DFT (r2SCAN) predicts that ZrTaWN3 (P3m1) (at 5 GPa) has a ΔV/V0 of -1.489 %.
DFT (PBE) predicts that trigonal ordered Ga1.5Al0.5NAs (P3m1) (at p = 5 GPa) has a ΔV/V0 of -5.094 %.
DFT (PBEsol) gives TlGeN2 (P63/mmc) (at 1.5 GPa) a ΔV/V0 of -3.038 %.
DFT (r2SCAN) predicts that trigonal ordered W0.375Mo0.625N (P3m1) (at p = 6 GPa) has a ΔV/V0 of -1.532 %.
DFT (PBEsol) predicts that Pd4SiGe (P-6m2) (at 6 GPa) has a ΔV/V0 of -2.952 %.
DFT (PBE) gives rhombohedral ordered InGa0.5Al0.5O3 (R3) (at p = 10 GPa) a ΔV/V0 of -5.469 %.
DFT (PBEsol) predicts that tetragonal MgTa2O6 (P4_2/mnm) (at p = 16 GPa) has a ΔV/V0 of -6.928 %.
DFT (PBE) predicts that tetragonal Li2SrTa2S7 (I4/mmm) (at p = 2 GPa) has a ΔV/V0 of -5.243 %.
DFT (LDA) gives rhombohedral LaScO3 (R-3c) (at p = 4 GPa) a ΔV/V0 of -2.151 %.
DFT (LDA) predicts that Co4InTl (P-6m2) (at 4 GPa) has a ΔV/V0 of -2.128 %.
DFT (PBEsol) gives trigonal YInN2 (P-3m1) (at p = 4 GPa) a ΔV/V0 of -2.185 %.
DFT (PBEsol) predicts that tetragonal Sr2SnZrO6 (P4/mmm) (at p = 9 GPa) has a ΔV/V0 of -4.842 %.
DFT (PBE) gives trigonal LiAgGa2Si2 (P-3m1) (at p = 6 GPa) a ΔV/V0 of -10.29 %.
DFT (PBEsol) predicts that tetragonal ordered Hf0.25Zr0.75O2 (I-42m) (at p = 3 GPa) has a ΔV/V0 of -1.526 %.
rVV10 gives hexagonal AlBN2 (P-6m2) (at p = 6 GPa) a ΔV/V0 of -12.84 %.
rev-vdW-DF2 gives rhombohedral ordered Au3Ga0.5Al0.5H6 (R-3m) (at p = 1 GPa) a ΔV/V0 of -6.764 %.
DFT (PBEsol) gives Ta6NbC7 (R-3m) (at 9 GPa) a ΔV/V0 of -2.471 %.
PBE+D3(BJ) gives trigonal BiTaS2Se2 (P3m1) (at p = 3 GPa) a ΔV/V0 of -6.333 %.
DFT (r2SCAN) gives rhombohedral HgRuP2 (R3m) (at p = 3 GPa) a ΔV/V0 of -2.832 %.
DFT (PBEsol) gives rhombohedral Na2Li2OSe (R3m) (at p = 6 GPa) a ΔV/V0 of -11.93 %.
DFT (PBE) gives tetragonal ordered Hf0.5Zr0.5GeO4 (I-4) (at p = 5 GPa) a ΔV/V0 of -2.247 %.
DFT (PBEsol) predicts that ZrMoS5 (I4mm) (at 2 GPa) has a ΔV/V0 of -3.849 %.
DFT (r2SCAN) gives NaZnCO3F (P-6m2) (at 2 GPa) a ΔV/V0 of -2.157 %.
DFT (PBEsol) predicts that rhombohedral Li2Mg2CO (R3m) (at p = 4.5 GPa) has a ΔV/V0 of -5.127 %.
DFT (PBEsol) gives C5SnN8 (I-4) (at 9 GPa) a ΔV/V0 of -6.079 %.
PBE+D3(BJ) gives W2SeTe3 (P3m1) (at 6 GPa) a ΔV/V0 of -8.308 %.
r2SCAN+D3(BJ) predicts that trigonal Al3B5N8 (P3m1) (at p = 3 GPa) has a ΔV/V0 of -5.860 %.
DFT (PBE) predicts that tetragonal CsO2 (I4/mmm) (at 1 GPa) has a ΔV/V0 of -4.839 %.
DFT (PBEsol) gives Cs2Cu2TiSe4 (P42/mcm) (at 2 GPa) a ΔV/V0 of -5.221 %.
DFT (PBE) predicts that tetragonal Na4BaN2 (I4_1/amd) (at p = 4 GPa) has a ΔV/V0 of -9.716 %.
DFT (PBEsol) predicts that Mg3Cd3Sb4 (P-42m) (at 1.5 GPa) has a ΔV/V0 of -3.287 %.
DFT (PBEsol) gives PdNi2 (P63/mmc) (at 2.5 GPa) a ΔV/V0 of -1.219 %.